Calculated properties

When SrP₃ in C2/m, #12 is calculated with the study of doping limits (r2SCAN, against HSE06's band edges), the n-type doping limit below the conduction-band bottom is -0.31 eV and the p-type doping limit above the valence-band top is -0.40 eV.
When LuCoSn in Pnma is calculated with r2SCAN+rVV10, the net moment is 0.00 μB per atom.
When a Co_Al center in AlIn₂P₃ in I-4m2, #119 is calculated with the study of a defect (r2SCAN, against HSE06's band edges), the defect's formation energy in mid-gap, under the growth that favours it is 1.32 eV and the defect's formation energy in mid-gap on its cheapest site, under the growth that favours it is 1.32 eV.
We ran r2SCAN+rVV10 on a neutral Mo vacancy in MoSeS in P-3m1 (Mo-rich) and found that its defect formation energy is 6.43 eV.